DFT results

1. α-Si3N4 (P31c), Se-for-N substitution (site 3 of 4), 1 out of 16: GGA-PBEsol net spin moment of the cell 1 μB, largest spin moment on one atom 0.172 μB
2. hafnon (HfSiO4), Nb-for-Hf substitution, 1 out of 6: GGA-PBEsol net spin moment of the cell 0.999 μB, largest spin moment on one atom 0.757 μB
3. KNa3I4 (Pm-3m), Se substituting for I (next to 6 Na), 1 in 16: r²SCAN net spin moment of the cell 0.999 μB, largest spin moment on one atom 0.449 μB
4. Pb2F2ClBr (P4mm), neutral F vacancy, supercell size: 24 atoms: GGA-PBE net spin moment of the cell 1 μB, largest spin moment on one atom 0.287 μB
5. Cu2GaAlO4 (C2/m), neutral Al vacancy, biaxially strained by +2.4% in the (10-10) plane, cell of 32 atoms: r²SCAN+rVV10 net spin moment of the cell 3 μB, largest spin moment on one atom 0.285 μB
6. MnS (R-3m), Se-for-S substitution, 1 out of 14: PBEsol+U net spin moment of the cell 0.000 μB, largest spin moment on one atom 4.431 μB
7. MgZnO2 (R3m), P-for-O substitution (next to 3 Mg and 1 Zn), biaxial ε∥ = +3% in (0001) ({111} in cubic indices), 1/14 substitution: GGA-PBEsol net spin moment of the cell 1 μB, largest spin moment on one atom 0.620 μB
8. ScGaAlN3 (P3m1), neutral Ga vacancy, supercell size: 24 atoms: r²SCAN+rVV10 (remark: doubtful: the moment doesn't fit the electron count, so bands are partly filled on this k-mesh) net spin moment of the cell 2.462 μB, largest spin moment on one atom 0.270 μB
9. PbTiO3 (Pmm2), N-for-O substitution (site 1 of 3), biaxial ε∥ = +0.75% on (100), doping level 1/18: GGA-PBE net spin moment of the cell 0.957 μB, largest spin moment on one atom 0.349 μB
10. BaSrCd4As4 (P-3m1), neutral Cd-on-As antisite (4-fold site), supercell size: 30 atoms: PBEsol+D3(BJ) (remark: doubtful: a missing or small moment may come from starting with too little spin, or none) net spin moment of the cell 0.000 μB, largest spin moment on one atom 0.000 μB
11. W2Mo2S5Se3 (Cm), In substituting for Mo (next to 5 S and 1 Se), 1 in 4: GGA-PBE (remark: doubtful) net spin moment of the cell 0.000 μB, largest spin moment on one atom 0.000 μB
12. HfSnGe2Si2N8 (P1), neutral Ge vacancy (site 1 of 2), supercell size: 28 atoms: r²SCAN net spin moment of the cell 2 μB